Crystal	Space group	Case	Theory	Calculated E_g [eV]	expt.
C3A	I4/mmm, no. 139	at 6 GPa	DFT-HSE06	4.40	-
SrIn2I4	C2/m, no. 12	-2.4% biaxial strain in the (010) plane	DFT-HSE06	2.67	-
B2 cobalt monoaluminide	-	-	AM05	0.00	band gap = 0 eV (metallic, no gap)
RbAsCl3F	P1, no. 1	-1.5% biaxial strain in the (001) plane	r2SCAN0	5.63	-